{"formula": "CsScSe2", "sg": "#15", "xc": "r²SCAN", "ρ [g/cm^3]": 3.546, "average nearest-neighbour interatomic distance [Å]": 2.876, "cell parameter a [Å]": 8.364, "b-axis length [Å]": 12.54, "c-axis lattice parameter [Å]": 6.658, "β (conventional cell) [deg]": 115.7}
{"formula": "γ-Ge3N4", "sg": "Fd-3m", "xc": "HSE06", "calculated bandgap [eV]": 3.5}
{"formula": "In4N2PSb", "sg": "P3m1", "xc": "PET-OMat-S (machine-learned potential)", "E_form [eV per atom]": 0.2}
{"formula": "Sr2PdCuP2", "sg": "P-6m2", "xc": "MACE-MPA-0 (machine-learned potential)", "volume per atom [Å³ per atom]": 22}
{"formula": "ScNiAs", "sg": "F-43m", "case": "-1% biaxial strain in the (001) plane", "xc": "PBEsol", "energy difference ΔE with respect to the unstrained lattice [meV/atom]": 2.606, "half-trace of the in-plane stress tensor (compression negative) [GPa]": -2.518}
{"formula": "SrPbP", "sg": "#129", "case": "at p = 4.5 GPa", "xc": "HSE06", "calculated bandgap [eV]": 0.0}
{"formula": "V2Cu", "sg": "#69", "case": "using the V2Pd cell parameters", "xc": "HSE06", "lowest optical phonon frequency at Γ (imaginary shown as negative) [1/cm]": 110.5}
{"formula": "NaLiAu2F8", "sg": "#12", "case": "(001) biaxial strain, ε = +1.2%", "xc": "evGW@r2SCAN", "calculated bandgap [eV]": 8.1}
{"formula": "La3O4Br", "sg": "#123", "xc": "r2SCAN+D3(BJ)-ATM", "remark": "without LO-TO splitting", "top zone-centre optical mode [1/cm]": 524}
{"formula": "CoPdAu2In", "sg": "#156", "xc": "PBEsol", "remark": "not the ground state", "aggregate shear-wave velocity VS [km s⁻¹]": 1.213, "θD from the mean sound velocity [K]": 158.1}
{"formula": "ordered GaAs0.5Sb0.5", "sg": "#25", "xc": "TASK", "calculated bandgap [eV]": 0.5, "measured": "GaAs0.5Sb0.5 (alloy, F-43m): band gap 0.81 eV"}
{"formula": "MgZn5S2Se4", "sg": "#8", "case": "-1% axial strain in the [001] direction", "xc": "MACE-MPA-0 (machine-learned potential)", "energy difference ΔE with respect to the unstrained lattice [meV/atom]": 0.660, "longitudinal stress in uniaxial tension (+) or compression (−) [GPa]": -0.915}